First-principles data

Crystal & Case & Theory & Remark & Stable charge across the gap of Al0.25Ga0.75N [e] \\
\hline
an N dangling bond (backed by two Si and one Al) with O in place of the N near the interface of Si3N4 on the polar faces of Al0.25Ga0.75N & 1.1 Å into the amorphous Si3N4 from interface 1, the metal face, (0001), of Al0.25Ga0.75N against Si3N4 & HSE06 & one site in one model; shallow levels aren't counted & 0.00 \\